Simulation summary

crystal; symmetry; case; functional; result; measured
Sn5Ge2Si5; P3m1; -; r2SCAN-L; DOS near E_F (about ±0.4 eV) 0.087 states/eV per atom; -
Ba3Cu2Si4; C2/m; -; r2SCAN; average volume per atom 25.3 Å^3/atom; -
AgAu3Sn4Sb4; P-43m; -; PBEsol; formation energy from the elements -0.03 eV per atom; -
Au5Sn; R32; (10-10) surface, 7.4 Å film; r2SCAN; theoretical band gap 0.00 eV; bulk Au5Sn (R32): band gap = 0 eV (a metal, no gap)